Formula  Case  Theory  Remark  Total in-plane IR intensity per cell (both components added) [km/mol]
OH-terminated α-cristobalite SiO2(101) with 4.9 single Si-OH groups per nm²  band of the Ta-O stretch of OH bonded to Ta (the lower in wavenumber of 2 such; one mode per cell) at the reacting site before the step Ta-O-H* + HfCl4 → Ta-O-HfCl3* + HCl (earlier: TaCl5 binds at O-H and loses Cl as HCl, then H2O replaces the grafted group's Cl with OH, releasing HCl (four times)), 1.6 nm² cell  GGA-PBEsol  not checked against measurements; rough, from few k-points  83